First-principles data

compound & space group & functional & formation enthalpy [eV per atom] \\
\hline
LaIr2Sn2 & I4/mmm & SOGGA & -0.52 \\